{"compound": "unsupported 6-cation-layer (010) slab cleaved from ferroelectric o-ZrO2 (Pca21)", "system": "c as the polar axis, 2 surface oxygen exchanged one-for-one for NH on each side per 27 Å² cell", "method": "one-shot HSE06 on r2SCAN+rVV10 orbitals and geometries", "remark": "not checked against measurements", "surface energy per unit area (mean of both faces, relative to the crystal and free NH3 and H2O at 0 K) [J/m²]": 2.75, "excess energy over the bulk monoclinic (P21/c) polymorph and free NH3 and H2O molecules at 0 K [meV per cation]": 829.5, "polymorph energy of the bulk from which the slab was cut, measured from the monoclinic (P21/c) bulk [meV per cation]": 62.4, "substitution energy relative to the clean slab, per O replaced by NH, with NH3 as reactant and H2O as by-product (negative if exothermic) [eV]": 0.839}
{"compound": "a free-standing (110) film of 4 cation layers cut from rutile (P42/mnm) GeO2", "system": "2×1 cell, with 4 H2O taken up on each face per 36 Å² cell", "method": "PBEsol on r2SCAN+rVV10 geometries", "remark": "the same calculation in r2SCAN+rVV10 missed its lab check", "surface energy per unit area (mean of both faces, relative to the crystal and free H2O at 0 K) [J/m²]": -0.91, "energy of adsorption on the initially bare film, per H2O (negative when energetically favoured) [eV]": -1.067}